DFT results

compound	case	theory	remark	sulfur-hydrogen bond length, charge state 0 [Å]	sulfur–hydrogen harmonic stretching wavenumber, charge state 0 [cm⁻¹]	anharmonic sulfur-hydrogen stretching wavenumber, charge 0 [cm⁻¹]	harmonic S-D bond-stretching wavenumber, charge state q = 0 [cm⁻¹]	S-D local vibrational mode (LVM) frequency with anharmonic correction, charge state 0 [cm⁻¹]
Si dangling bond (backed by two N and one O) with added SH near the interface of Si4O5N2 on Si(001)	1.9 angstroms inside the Si4O5N2 (amorphous) from interface 1	r²SCAN	one site in one model; this method missed its lab check	1.347	2648	2550	1901	1851